Simulation summary

Within r2SCAN+U, Al1 O5 Ti2 [Cmcm, #63] is found to have an average volume per atom of 10.9 Å³/atom.
Within r²SCAN, β-SrSi2 [I41/amd] is found to have a blueshift of the highest-frequency Raman-active mode under 1% linear compression of 20.7 cm^-1.